Simulation summary

We ran r2SCAN meta-GGA on NaGaH in R-3m and found that its density ρ is 3.058 g/cm³, its a-axis length is 4.449 Å, its length of lattice vector c is 17.81 Å and its mean distance d_avg of the 4 nearest atoms from the Na site is 2.506 Å.
We ran PET-OMat-S (machine-learned potential) on MgIr3 in Imm2, #44 and found that its Hill-averaged shear modulus GH is 114.8 GPa, its Hill-averaged Young's modulus is 298.4 GPa, its VRH Poisson's ratio is 0.300, its speed of sound (longitudinal, polycrystalline) is 4.865 km s⁻¹, its shear sound speed (polycrystalline) is 2.602 km s⁻¹ and its θD from elastic constants is 353.1 K.
When Ti2NbAu in Fm-3m, #225 is calculated with DFT (PBEsol), the E_form is -0.27 eV/atom.
When ordered RbSbS0.5Te1.5 in P1, #1 is calculated with r2SCAN+D3(BJ) (remark: doubtful), the harmonic mean of the directional hole effective masses is 1.496 m₀.
When FeCo2In3Ga in C2/m, #12 is calculated with HISS (remark: doubtful), the mixing energy relative to FeCo2In4 and FeCo2Ga4 in the I4/mmm structure is 27.28 meV atom⁻¹.
We ran DFT-LDA on Sc2Mn2Ni3Rh in Fmmm, #69 and found that its near-Fermi-level density of states (DOS, window half-width ≈ 0.2 eV) is 0.574 states/eV per atom, its spin polarization ratio near the Fermi energy is -49.98 % and its largest atomic spin magnetic moment is 3.391 Bohr magnetons.
When monoclinic HfMo2O8 in C2/c, #15 (+2% (001) biaxial strain) is calculated with HSE06 hybrid DFT, the theoretical direct band gap is 4.410 eV.
We ran MACE-MPA-0 (machine-learned potential) on RbCs2P in Fm-3m and found that its elastic modulus C11 is 15.70 GPa, its elastic modulus C12 is 15.76 GPa and its elastic modulus C44 is 9.56 GPa.